orthorhombic Cs2Li4PSb (Pmm2, #25) / DFT (PBEsol) / lowest optical phonon at the zone centre (negative if imaginary) 28.27 cm⁻¹
MgZnS2 (I-42d), +3% uniaxial strain along [110] / hybrid DFT (HSE06) / lowest optical phonon at the zone centre (negative if imaginary) 105.4 cm⁻¹
FrAgF5 (C2/m), +1% biaxial strain in the (010) plane / PET-MAD-S 1.6 (machine-learned potential) / lowest optical phonon at the zone centre (negative if imaginary) -117.8 cm⁻¹
rhombohedral In3Ga2AsSb4 (R3m, #160), -0.75% uniaxial strain along [0001] / PET-OMAD-S (machine-learned potential) / lowest optical phonon at the zone centre (negative if imaginary) 25.95 cm⁻¹